monoclinic hafnium oxide (space group P2$_1$/c), Mo$_{Hf}$ defect, charge +1, spin 1/2, about C1 symmetry, nucleus: Hf with 7 O at 2.04 to 2.28 Å, 3.4 Å from the atom with the most spin by DD-PBE0 on HSE06 geometries (remark: hardly checked against measurements for such a metal; the isotropic part lacks core polarization) => isotropic component of the ¹⁷⁷Hf hyperfine tensor 6.44 MHz, axial part (A∥ − A$_{iso}$)/2 of the ¹⁷⁷Hf hyperfine tensor 0.63 MHz